Computed values

* WSO₂ (#65): r2SCAN (remark: doubtful: the cell and its end members may not have kept one structure) excess enthalpy over a mechanical mixture of P6/mmm WO₃ and P6/mmm WS₃ 260.0 meV per atom